First-principles data

* orthorhombic Ag<sub>2</sub>TeSe<sub>2</sub>S [Cmc2<sub>1</sub>, No. 36]: DFT-HSE06 calculated E<sub>g</sub>^dir 2.06 eV, calculated band gap with SOC 1.87 eV, calculated minimum direct band gap with spin-orbit coupling 1.95 eV
* cubic KSrYWO<sub>6</sub> [F-43m, No. 216]: DFT-HSE06 calculated E<sub>g</sub>^dir 4.01 eV, calculated band gap with SOC 3.90 eV, calculated minimum direct band gap with spin-orbit coupling 3.90 eV
* LaCrO3 [Imma]: r²SCAN+U calculated E<sub>g</sub>^dir 2.96 eV; vs experiment: LaCrO3 (Pnma): band gap = 3.21 eV (powder)
* orthorhombic cesium perchlorate (CsClO<sub>4</sub>) [Pnma, No. 62]: DFT-HSE06 calculated E<sub>g</sub>^dir 7.76 eV, calculated band gap with SOC 7.74 eV
* monoclinic Zn<sub>2</sub>Si<sub>2</sub>As<sub>3</sub>P [C2, No. 5]: GW (G0W0@r²SCAN) calculated E<sub>g</sub>^dir 1.95 eV, QP weight at the VBM 0.78, quasiparticle weight at the conduction band minimum 0.80, calculated band gap with SOC 1.90 eV, calculated minimum direct band gap with spin-orbit coupling 1.90 eV
* tetragonal BaLa<sub>4</sub>Cu<sub>5</sub>O<sub>12</sub> [P4/m, No. 83]: DFT-HSE06 calculated E<sub>g</sub>^dir 3.08 eV
* monoclinic SrLaAuS<sub>3</sub> [P2<sub>1</sub>/m, No. 11]: DFT-HSE06 calculated E<sub>g</sub>^dir 1.10 eV, calculated band gap with SOC 1.05 eV, calculated minimum direct band gap with spin-orbit coupling 1.05 eV
* Na2Rh2NpS6 [C2/m]: DFT-HSE06 calculated E<sub>g</sub>^dir 2.11 eV
* C17H12BrFN2O2 [P-1]: DFT-HSE06 calculated E<sub>g</sub>^dir 3.08 eV, calculated band gap with SOC 2.83 eV
* NaPb2InCl6 [R3]: DFT-HSE06 calculated E<sub>g</sub>^dir 3.46 eV, calculated band gap with SOC 2.86 eV, calculated minimum direct band gap with spin-orbit coupling 3.05 eV
* tetragonal YZnSbO [P4/nmm, No. 129]: DFT-HSE06 calculated E<sub>g</sub>^dir 1.20 eV, calculated band gap with SOC 0.64 eV, calculated minimum direct band gap with spin-orbit coupling 0.97 eV
* monoclinic CaNiCoO(PO<sub>4</sub>)<sub>2</sub> [Pm, No. 6]: r²SCAN+U calculated E<sub>g</sub>^dir 0.54 eV
* InGaAl2Br8 [P-3m1]: DFT-HSE06 calculated E<sub>g</sub>^dir 3.90 eV, calculated band gap with SOC 3.59 eV
* trigonal LiAcPuO<sub>6</sub> [P312, No. 149]: DFT-HSE06 calculated E<sub>g</sub>^dir 2.17 eV, calculated band gap with SOC 1.76 eV, calculated minimum direct band gap with spin-orbit coupling 1.78 eV
* BaMoF7 [P21/m]: DFT-HSE06 calculated E<sub>g</sub>^dir 2.10 eV
* triclinic Bi<sub>14</sub>CrO<sub>24</sub> [P1, No. 1]: DFT-HSE06 calculated E<sub>g</sub>^dir 3.24 eV, calculated band gap with SOC 3.19 eV, calculated minimum direct band gap with spin-orbit coupling 3.23 eV
* monoclinic TmSbO<sub>4</sub> [P2<sub>1</sub>/c, No. 14]: DFT-HSE06 (remark: 4f levels left out) calculated E<sub>g</sub>^dir 4.45 eV, calculated band gap with SOC 4.32 eV, calculated minimum direct band gap with spin-orbit coupling 4.45 eV
* monoclinic BiIn<sub>2</sub>GaSe<sub>6</sub> [C2/c, No. 15]: DFT-HSE06 calculated E<sub>g</sub>^dir 1.98 eV, calculated band gap with SOC 1.55 eV, calculated minimum direct band gap with spin-orbit coupling 1.71 eV
* rhombohedral Li<sub>3</sub>Cu<sub>3</sub>MnO<sub>8</sub> [R-3m, No. 166]: DFT-HSE06 calculated E<sub>g</sub>^dir 2.54 eV
* monoclinic pyridine iodine monochloride (C<sub>5</sub>H<sub>5</sub>NICl) [P2<sub>1</sub>/m, No. 11]: DFT-HSE06 calculated E<sub>g</sub>^dir 3.09 eV, calculated band gap with SOC 2.83 eV, calculated minimum direct band gap with spin-orbit coupling 2.86 eV
* monoclinic Fr<sub>4</sub>KP<sub>4</sub> [Cm, No. 8]: DFT-HSE06 calculated E<sub>g</sub>^dir 0.77 eV
* rhombohedral K<sub>5</sub>AtCl<sub>4</sub> [R-3m, No. 166]: DFT-HSE06 calculated E<sub>g</sub>^dir 3.86 eV, calculated band gap with SOC 2.92 eV, calculated minimum direct band gap with spin-orbit coupling 2.92 eV
* K2TlCdCl5 [Immm]: DFT-HSE06 calculated E<sub>g</sub>^dir 5.18 eV, calculated band gap with SOC 4.80 eV, calculated minimum direct band gap with spin-orbit coupling 4.88 eV
* tetragonal TlInCl<sub>2</sub> [P4mm, No. 99]: DFT-HSE06 calculated E<sub>g</sub>^dir 2.76 eV, calculated band gap with SOC 2.51 eV, calculated minimum direct band gap with spin-orbit coupling 2.51 eV
* trigonal RbRhVCl<sub>6</sub> [P312, No. 149]: DFT-HSE06 calculated E<sub>g</sub>^dir 2.01 eV
* NaYTeSe [R3m]: DFT-HSE06 calculated E<sub>g</sub>^dir 3.03 eV, calculated band gap with SOC 1.69 eV, calculated minimum direct band gap with spin-orbit coupling 2.88 eV
* trigonal KLiSnF<sub>6</sub> [P-31c, No. 163]: DFT-HSE06 calculated E<sub>g</sub>^dir 8.10 eV, calculated band gap with SOC 8.06 eV, calculated minimum direct band gap with spin-orbit coupling 8.09 eV
* tetragonal strontium hydride chloride (SrHCl) [P4/nmm, No. 129]: DFT-HSE06 calculated E<sub>g</sub>^dir 5.08 eV, calculated band gap with SOC 5.08 eV
* hexagonal NaBeSb [P6<sub>3</sub>/mmc, No. 194]: DFT-HSE06 calculated E<sub>g</sub>^dir 2.13 eV, calculated band gap with SOC 1.27 eV, calculated minimum direct band gap with spin-orbit coupling 2.03 eV
* tetragonal K<sub>2</sub>SCl<sub>4</sub> [I4/mmm, No. 139]: DFT-HSE06 calculated E<sub>g</sub>^dir 3.51 eV, calculated band gap with SOC 3.43 eV
* monoclinic MgSbO<sub>2</sub>Cl [P2<sub>1</sub>/m, No. 11]: DFT-HSE06 calculated E<sub>g</sub>^dir 4.76 eV, calculated band gap with SOC 4.28 eV, calculated minimum direct band gap with spin-orbit coupling 4.73 eV
* orthorhombic manganese tetrafluoride (MnF<sub>4</sub>) [Cmce, No. 64]: DFT-HSE06 calculated E<sub>g</sub>^dir 3.16 eV